Simulation summary

According to r²SCAN, Zr10ZnBa15O35 (I-4) (spin-unpolarized) has a V/N of 16.1 Å3/atom.
At the r2SCANh level, CoBaTeO6 (P312) shows a V/N of 14.2 Å3/atom.
According to r²SCAN, Zn3Pd2Ca3 (Cmcm) has a modulus of rigidity (G) of 20 GPa and a Young's modulus (Y) of 53 GPa.
According to r2SCAN+rVV10, a (001) slab of CuCeLiTe4 (P4/nmm) has a γ_surf of 0.16 J m⁻².
At the r²SCAN level, Hg2GeSe4 (I-4) shows an electronic part of the relative permittivity at the r²SCAN level of 9.42.
According to r²SCAN, a (101) slab of Ru2CaSr3O9 (P2_1/c) has a γ_surf of 1.17 J m⁻².
According to r²SCAN, the (112) surface of Ni3Pd (I4/mmm) has a γ_surf of 1.78 J m⁻².
According to r²SCAN, Ti5Sb3N (P6_3/mcm) has a mass per unit volume of 6.82 g/cc, an E_compound − E_competing phases of 49 meV/atom, a cohesive energy of 4.82 eV/atom and a density of states at the Fermi level of 0.69 per eV per atom.
At the HSE06+D3 level, SnHgAg2TeSe3 (Cm) shows a ΔE_f of -0.24 eV/atom.
At the r2SCANh level, InCdAsS (R3m) shows a V/N of 26.9 Å3/atom.
At the r²SCAN level, ZnMg2O3 (Cmc2_1) shows a net spin moment of 0.00 μ_B/atom.
According to r²SCAN, a (041) slab of YGe3 (Cmcm) has a work function Φ of 4.30 eV.
According to RPBE, the (010) surface of AgAuTe4 (P2/c) (slab: large) (remark: relaxed again to a b axis 8% longer than its try's) has a DFT-RPBE adsorption energy E_ads of O of 1.934 eV, a RPBE-calculated adsorption energy E_ads for OOH of 4.52 eV and a RPBE-calculated ΔE_ads(O) − ΔE_ads(OOH) of -2.58 eV.
According to r²SCAN, Sn2Al6Co (P-62m) has a net spin moment of 0.00 μ_B/atom.
According to the study of a molecule's splitting in DFT (r2SCAN, on a path from the gas that only a learned potential relaxed), a (010) slab of AlZr5 (Cmmm) (remark: on (010)) has a ΔE‡_diss from H2(g) (r²SCAN) of 0 eV.
According to r2SCAN+rVV10, RhBi24As7S48 (P1) has a net spin moment of 0.00 μ_B/atom.
At the the study of a defect (r2SCAN, against HSE06's band edges, with one trapped carrier's self-interaction removed) level, a magnesium atom occupying an aluminum lattice site in TaAlO4 (C2/m) shows an E_form (mid-gap Fermi level, growth conditions favoring the defect) of 0.58 eV.
According to DD-RSH-CAM with spin-orbit coupling, ordered CdSe0.5S0.5 (P3m1) has a calculated band-gap energy of 2.09 eV.
According to G0W0 with spin-orbit coupling, Ga2Y4O9 (P2_1/c) has a calculated band-gap energy of 6.03 eV.
According to r²SCAN, SmRhZn (Pnma) (remark: 4f levels left out) has a calculated band-gap energy of 0.00 eV.
According to r²SCAN, a (100) slab of zircon-type ScAsO4 has an IP of 8.03 eV.
At the r²SCAN level, Ag23KS8F8 (P1) shows a ΔE_f of -0.63 eV/atom.
According to r²SCAN, PdCuPbSe3 (P2_12_12_1) has a V/N of 23.1 Å3/atom.
At the r2SCAN+rVV10 level, Na3GdI3Cl3 (R3) (remark: the magnetic order is undecided) shows a net spin moment of 0.70 μ_B/atom.